DFT results

Compound; Space group; System; Theory; Remark; Maximum zone-center phonon frequency (no LO-TO splitting) [cm⁻¹]
YTiN2; R-3m; -; PBEsol; without LO-TO splitting; 591
IrRhZnGa; F-43m; -1.5% biaxial strain in the (110) plane; r2SCAN; without LO-TO splitting; 240
In3PtSn8; Pm-3m, No. 221; -; HSE06; without LO-TO splitting; 140
PbSi3C3Sn; Pm, No. 6; -; PBEsol; without LO-TO splitting; 840
L12 TaRh3; -; -3.6% uniaxial strain parallel to [110]; PBEsol; without LO-TO splitting; 270
CrB4; Immm, No. 71; +1.6% uniaxial strain parallel to [100]; PBEsol; without LO-TO splitting; 955
RbVTe3; C2221; on the lattice of CsVTe3; r2SCAN; without LO-TO splitting; 298
CoPdNi2; P4/mmm, No. 123; -; HSE06; "doubtful: it relaxed to a cell whose proportions differ from the given one's by over 8%; without LO-TO splitting"; 253
Ni2In3; P-3m1, No. 164; +2% biaxial strain parallel to (11-20); PET-OMAD-S (machine-learned potential); without LO-TO splitting; 200
BaSb2O4; R-3m, No. 166; -; r2SCAN+D3(BJ); without LO-TO splitting; 763
SrYRu2Ge2; P4mm; -; PET-OMAD-S (machine-learned potential); without LO-TO splitting; 258
ordered Ga0.25Al0.75As; P3m1, No. 156; -; rev-vdW-DF2; without LO-TO splitting; 370